Calculated properties

Task: estimate the r2SCAN+rVV10 result for Pnma SrHfO3(010) on Fm-3m MgO(100).
Answer: work of separation (WoS) 2.14 J/m2, shortest nearest-neighbour distance across the interface 2.10 Å and interface dipole (ID) 0.22 eV